DFT results

Formula; Space group; Case; Functional; Remark; Result
ordered Hf0.5Zr0.5O2; Pc; Ga_{Hf}–V_{O} pair, on the O sublattice with 2 Hf and 1 Zr neighbours, average bond length 2.11 Å, total magnetization 0 μB for q = -1 and 1 μB for q = -2; HSE06 hybrid DFT; "from an extrapolated curve; such values missed their lab check"; "relaxation energy in charge state -2, from the equilibrium geometry of charge state -1 0.84 eV; Huang–Rhys factor in charge state -2, starting from the geometry of charge state -1 35"
amorphous Ga-Zn-O with Ga:Zn = 1:1; -; "O atom (of a hydroxyl; neighbours Ga at 1.88 Å (which has 4 O), Zn at 2.07 Å (5 O), Zn at 2.27 Å (5 O); H at 1.001 Å; 1.0 Å from the defect) at interstitial H (charge +1; as a hydroxyl; nearest metals Ga at 2.2 Å, Zn at 2.4 Å, Zn at 2.5 Å, Zn at 2.6 Å and Ga at 2.7 Å)"; LAK with a full core hole on r2SCAN geometries; "such values missed their lab check; a learned potential made the glass"; "chemical shift of the O K absorption edge onset vs. the same atom with the defect absent 2.07 eV; shift in the center of gravity of the O K-edge absorption relative to the same atom without the defect 0.90 eV"
bare molybdenum (110) substrate; -; "band of the skeletal bend at CH bonded to two C and two Mo (mixed with the bend of CH bonded to two C and two Mo; the higher in wavenumber of 2 such; one mode per cell) at the reacting site before the step C5H5* + H* → CpH (earlier: CpH dissociates at a bond to H), lateral cell size 1.1 nm²"; GGA-PBEsol; not checked against measurements; surface-normal component of the infrared intensity per cell 0.0 km/mol
monoclinic HfO2; -; Ti_{Hf}–H_{i} pair, total magnetic moment 1 μB for q = 0 and 0 μB for q = -1, metastable configuration at q = 0; r2SCAN meta-GGA; "one charge is never the lowest (negative U); one vibration describes it poorly; from an extrapolated curve; such barriers missed their lab check, and real ones can be far lower"; "classical electron trapping barrier from configuration-coordinate potential energy curves, defect charge 0 before capture 0.98 eV; Marcus electron-capture barrier, q = 0 0.17 eV"
the gas-phase protolysis Sn(CH3)Cl3 + HCl → SnCl4 + CH4; -; -; transition-state theory with Eckart tunneling on PW6B95-D3(BJ)//ωB97X-D3(BJ); the same calculation in ωB97M-V missed its lab check on rates; "log10 k at 100 °C (high-pressure limit, k in cm³ molecule⁻¹ s⁻¹) -33.4; log10 k at 200 °C (high-pressure limit, k in cm³ molecule⁻¹ s⁻¹) -29.3; log10 k at 300 °C (high-pressure limit, k in cm³ molecule⁻¹ s⁻¹) -26.5; log10 k at 400 °C (high-pressure limit, k in cm³ molecule⁻¹ s⁻¹) -24.5"
amorphous Ga-Zn-O with Ga:Zn = 1:5; -; "Ga atom (bonded to 4 O; 3.10 Å from the defect) at interstitial H (charge -1; as H on metal; nearest metals Zn at 1.5 Å, Zn at 2.0 Å, Zn at 2.7 Å, Zn at 2.8 Å and Zn at 3.0 Å)"; r2SCAN meta-GGA; "not checked against measurements; a learned potential made the glass; usually not the lowest form at this charge; without the cell's charged background, about 0.2 eV higher per unit of positive charge; with the core hole its sign may differ"; "initial-state gallium 1s core-electron binding energy minus its mean value in the film without defects 0.22 eV; change in the atom's initial-state Ga 1s binding energy on introducing the defect 0.03 eV"
reaction Ni(tmeda)Cl* + Al(CH3)2Cl2* → Ni(tmeda)(CH3)Cl* + Al(CH3)Cl2* on Al-terminated Ni2Al3(10-11); -; tmeda: tetramethylethylenediamine; rev-vdW-DF2; "this method puts whole depositions too far uphill; a bond is so stretched that an adsorbate may be little more than its pieces"; reaction energy with each species adsorbed separately 0.06 eV
MoCl4(ads) → MoCl3(ads) + Cl(ads) on MoSi2(112) (tetragonal, Si termination, H precoverage 7.3 nm⁻²); -; simulation cell of 1.24 nm² in the surface plane; optB88-vdW//rev-vdW-DF2; "the same calculation in rev-vdW-DF2 missed its lab check on clean surfaces' barriers; the layer rearranges into a higher form than its reference, and a lower one may exist"; "E_a from the adsorbed reactant 0.16 eV; transition-state energy referenced to the vapor-phase reactant -1.85 eV; coverage-induced shift of the transition-state energy from its clean-surface value, both relative to the gas phase 0.79 eV"
a-In-Ga-O (In:Ga = 1:1) containing an Cl_i defect; -; per-site values, averaged; DD-PBE0 + transition-state theory with r2SCAN prefactors; "a learned potential made the glass; not checked against measurements; a lower hop is often missed; one hop doesn't show how mobile it is"; "log₁₀ of the minimum-barrier Cl site-to-site hop rate (per s), charge -1, at 100 °C -5.8; log₁₀ of the minimum-barrier Cl site-to-site hop rate (per s), charge -1, at 250 °C -0.4; log₁₀ of the minimum-barrier Cl site-to-site hop rate (per s), charge -1, at 400 °C 2.6"
IrAl; Pm-3m; Ni diffusing by the vacancy mechanism, Al-site substitutional–vacancy pair, vacancy also on the Al site; optB86b-vdW on r2SCAN geometries; "not checked against measurements; activation energies built on it missed their lab check"; "activation energy for migration in three dimensions 2.67 eV; E_saddle,max (solute hops) − E_min (solute–vacancy pair) 2.67 eV"
H-terminated InN(000-1); -; reaction H(g) + H* → H2(g) (abstraction by a radical) at a surface N atom, H-covered to 0.75 monolayer, 1.30 nm² periodic surface cell; rev-vdW-DF2//r2SCAN+rVV10; not checked against measurements; "precursor-state adsorption energy before reaction (negative = bound) -0.24 eV; E(separated products) − E(separated reactants) -0.08 eV; pre-desorption reaction energy, from separated reactants to adsorbed products -0.14 eV; energy cost of desorbing the gaseous product from the surface 0.07 eV"
gas-phase oxidative addition Rh(C2H4)(acac) + N2H4 → Rh(C2H4)(acac)(NH2)2; -; acac: acetylacetonate; transition-state theory with Eckart tunneling on r2SCAN-D4//ωB97X-D3(BJ); "the same calculation in ωB97M-V missed its lab check on rates; spin-contaminated; may be far slower at low pressure"; "log10 k at 100 °C (high-pressure limit, k in cm³ molecule⁻¹ s⁻¹) -14.0; log10 k at 200 °C (high-pressure limit, k in cm³ molecule⁻¹ s⁻¹) -14.0; log10 k at 300 °C (high-pressure limit, k in cm³ molecule⁻¹ s⁻¹) -14.0; log10 k at 400 °C (high-pressure limit, k in cm³ molecule⁻¹ s⁻¹) -14.0"